Simulation summary

According to rev-vdW-DF2//r2SCAN+rVV10, MoCl5 adsorbed on H-terminated Ge(100)-(2×1), one H per surface dimer atom (1.28 nm² periodic slab model) (remark: not checked against measurements; an electron probably moves on adsorption) has a molecular adsorption energy (negative if bound) of -0.86 eV.